Calculated properties

- NaLiS (sodium lithium sulfide) [P4/nmm]: r²SCANh calculated Eg 4.47 eV
- GaCr4Se8 (gallium chromium selenide) [Imm2]: DFT-PBE calculated Eg 0.00 eV
- CuBF4 [Cmcm]: DFT-r2SCAN V/N 11.9 Å^3/atom
- V5MoSi2 (vanadium molybdenum silicide) [P-4m2]: DFT-PBE magnetic moment 0.00 Bohr magnetons per atom
- UCu2As2 (uranium copper arsenide) [P-3m1]: DFT-r2SCAN maximum local moment m_max 2.08 μB, magnitude of the spin polarization at the Fermi level 67 %
- ErTa2B6 (erbium tantalum boride) [P6/mmm]: DFT-PBE B0 252 GPa
- KSiB6P [R3m]: r²SCAN+rVV10 V/N 12.8 Å^3/atom
- Bi2Se2S [Pnma]: DFT-HSE06 calculated Eg^dir 1.65 eV